Simulation summary

gaseous HfCl3(NH2)⁻ (doublet, anion of: amidotrichlorohafnium) was studied in ωB97X-D3(BJ), where its net atomic charge of hafnium in the Hirshfeld scheme equals 0.34 e, its lowest Cl Hirshfeld atomic charge equals -0.37 e, its highest net charge on an individual chlorine atom from Hirshfeld population analysis equals -0.35 e, its Hirshfeld charge of the amido ligand equals -0.27 e, its Hirshfeld Nα − Nβ for the Hf atom equals 0.88 and its unpaired spin population on each chlorine from Hirshfeld analysis equals 0.03.
Within ωB97X-D3(BJ), gaseous Hf(MeCp)2Me⁻ (singlet, anion of: methylbis(methylcyclopentadienyl)hafnium) is found to have a net atomic charge of hafnium in the Hirshfeld scheme of 0.32 e, a least positive Hirshfeld charge on one methylcyclopentadienyl ligand of -0.49 e, a most positive Hirshfeld charge on one methylcyclopentadienyl ligand of -0.48 e and a net Hirshfeld charge on the Me ligand of -0.35 e.
gaseous HfO(OH)⁺ (singlet, cation of: hydroxooxohafnium) was studied in ωB97X-D3(BJ), where its net atomic charge of hafnium in the Hirshfeld scheme equals 1.49 e, its Hirshfeld charge q of the O atom bonded only to the central Hf equals -0.40 e and its q_Hirshfeld(OH) equals -0.09 e.
gaseous HfCl3(Me-amd)⁺ (doublet, cation of: trichloro(N,N'-dimethylacetamidinato)hafnium) was studied in ωB97X-D3(BJ), where its net atomic charge of hafnium in the Hirshfeld scheme equals 0.69 e, its lowest Cl Hirshfeld atomic charge equals -0.14 e, its highest net charge on an individual chlorine atom from Hirshfeld population analysis equals -0.13 e, its Hirshfeld charge on the N,N'-dimethylacetamidinato ligand equals 0.71 e, its Hirshfeld Nα − Nβ for the Hf atom equals 0.01 and its lowest spin population on an individual chlorine atom from Hirshfeld analysis equals 0.00.
gaseous HfCl4(NHMe2)⁺ (doublet, in loosely held pieces, cation of: tetrachloro(dimethylamine)hafnium) was studied in ωB97X-D3(BJ), where its net atomic charge of hafnium in the Hirshfeld scheme equals 0.68 e, its lowest Cl Hirshfeld atomic charge equals -0.16 e, its highest net charge on an individual chlorine atom from Hirshfeld population analysis equals -0.11 e, its Hirshfeld Nα − Nβ for the Hf atom equals 0.00, its lowest spin population on an individual chlorine atom from Hirshfeld analysis equals 0.00 and its maximum Hirshfeld spin population on a single Cl atom equals 0.01.
gaseous HfHF3⁻ (doublet, anion of: trifluorohydridohafnium) was studied in ωB97X-D3(BJ), where its net atomic charge of hafnium in the Hirshfeld scheme equals 0.33 e, its net atomic charge of hydrogen in the Hirshfeld scheme equals -0.25 e, its lowest F Hirshfeld atomic charge equals -0.36 e, its highest net charge on an individual fluorine atom from Hirshfeld population analysis equals -0.35 e, its Hirshfeld Nα − Nβ for the Hf atom equals 0.91 and its Hirshfeld Nα − Nβ for the H atom equals 0.03.
Within ωB97X-D3(BJ), gaseous HfCl3(OEt) (name: trichloro(ethoxo)hafnium) is found to have a net atomic charge of hafnium in the Hirshfeld scheme of 0.72 e, a charge on each chlorine atom by Hirshfeld partitioning of -0.20 e and a Hirshfeld partial charge of the ethoxo group of -0.12 e.
gaseous HfCl3(StBu) (name: (tert-butanethiolato)trichlorohafnium) was studied in ωB97X-D3(BJ), where its net atomic charge of hafnium in the Hirshfeld scheme equals 0.59 e, its lowest Cl Hirshfeld atomic charge equals -0.19 e, its highest net charge on an individual chlorine atom from Hirshfeld population analysis equals -0.17 e and its Hirshfeld charge on the tert-butanethiolato ligand equals -0.05 e.